Computed values

1. CrCl2·2H2O in C2/m, monoclinic: r²SCAN+U+rVV10 enthalpy of formation -1.2 eV per atom [experimental value: CrCl2(H2O)2 (phase not stated): formation enthalpy -237 kcal/mol (298 K)]
2. Lu2IrPt in Fm-3m, cubic: GGA-PBE enthalpy of formation -1.0 eV per atom
3. Ca2FeTiO6 in P21/c, monoclinic: GGA-PBE enthalpy of formation -2.5 eV per atom
4. RbMn2PO in I4mm, tetragonal: r²SCAN+rVV10 enthalpy of formation -1.1 eV per atom
5. Sr3CdO4 in R-3m, rhombohedral: r²SCAN+rVV10 enthalpy of formation -2.6 eV per atom
6. ScNi3B2 in P6/mmm, hexagonal: r²SCAN enthalpy of formation -0.5 eV per atom
7. SbN in Pnma, orthorhombic: r²SCAN+rVV10 enthalpy of formation 0.3 eV per atom
8. half-Heusler SmNiBi: GGA-PBEsol enthalpy of formation -0.7 eV per atom